DFT-HSE06 predicts that the carbon-carbon pair (C_Si–C_Si) in 3C-SiC (most stable geometry for each charge state) (remark: the pair may not be bound; not checked against measurements) has a CTL (+1/0) referenced to the valence band edge, cell volume changed hydrostatically by +1.5% of 0.301 eV, a charge transition level ε(+1/0) relative to the VBM at +2% biaxial strain in the (001) plane, most favorable defect orientation of 0.307 eV, a (+1/0) charge transition level above the VBM at -1% strain under uniaxial stress along [110], most favorable defect orientation of 0.149 eV and a (+1/0) charge transition level above the VBM at +1% strain under uniaxial stress along [110], most favorable defect orientation of 0.303 eV.

DFT-HSE06 gives tantalum at an interstitial site in GaAs (most stable geometry for each charge state) (remark: a charge isn't stable at this strain) a CTL (+1/0) referenced to the valence band edge, cell volume changed hydrostatically by +1.5% of 1.301 eV, a charge transition level ε(+1/0) relative to the VBM at +2% biaxial strain in the (001) plane, most favorable defect orientation of 1.183 eV and a (+1/0) charge transition level above the VBM at +1% strain under uniaxial stress along [110], most favorable defect orientation of 1.250 eV.